2H-MoS2 / DD-RSH-CAM with spin-orbit coupling / computed band gap E_g 1.48 eV
CrB-type MoB / DFT-PBEsol / computed band gap E_g 0.00 eV; vs experimental value: band gap = 0 eV (β, metallic, no gap)
ScAlO3 (C2/m) / DD-r2SCANH / computed band gap E_g 7.66 eV
cubic Ba3CdTi4O12 (barium cadmium titanium oxide) (Im-3m, no. 229) / hybrid DFT (HSE06) / computed band gap E_g 3.31 eV
rhombohedral Cu3AuBe4 intermetallic (R3, no. 146) / DFT (r2SCAN) / computed band gap E_g 0.00 eV
BaMgSiS4 (Ama2) / hybrid DFT (HSE06) / computed band gap E_g 4.36 eV
AlB2-type YSi2 / DFT (r2SCAN) / computed band gap E_g 0.00 eV; vs experimental value: YSi2 (phase not stated): band gap = 0 eV (metallic, no gap)
rhombohedral Pt3AuIn7Sn intermetallic (R3m, no. 160) / r2SCAN+rVV10 / computed band gap E_g 0.00 eV
rhombohedral Mg1 Sb2 Te4 (R-3m, no. 166) / hybrid DFT (HSE06) / computed band gap E_g 0.77 eV
tetragonal Pt5 S4 Se1 (P42/m, no. 84) / DFT (r2SCAN) / computed band gap E_g 0.69 eV
orthorhombic BaSrSn intermetallic (Pnma, no. 62) / hybrid DFT (HSE06) / computed band gap E_g 0.46 eV
orthorhombic As1 Cd2 Ge2 P3 (P2221, no. 17) / hybrid DFT (HSE06) / computed band gap E_g 1.32 eV
brookite TiO2 (Pbca, no. 61) / hybrid DFT (HSE06) / computed band gap E_g 3.91 eV; vs experimental value: band gap = 3.0 eV (brookite)
tetragonal F9 Pb3 Sb1 (P4/nmm, no. 129) / r2SCAN+rVV10 / computed band gap E_g 4.68 eV
Sr2PbZr3O9 (Pnma) / hybrid DFT (HSE06) / computed band gap E_g 4.81 eV
InSiAsO6 (P2/m) / hybrid DFT (HSE06) / computed band gap E_g 4.41 eV